Calculated properties

According to DFT (PBEsol), Cs2RbGaF6 (space group R-3) has a bulk modulus B$_{0}$ of 37 GPa.